Computed values

With r2SCAN, we obtain for tantalum diffusion along the Σ=5 (001) twist boundary of face-centred cubic Rh (remark: this method missed its lab check) an E_seg relative to the most stable bulk Rh site (negative = bound) of -0.18 eV.